Q: What does PBE give for a neutral missing As atom (V_As) in hexagonal EuAgAs in P6₃/mmc, no. 194 (simulation box of 24 atoms)?
A: The mean outward displacement of first-shell atoms from the defect site is -0.281 Å and the largest displacement of a host atom is 0.281 Å.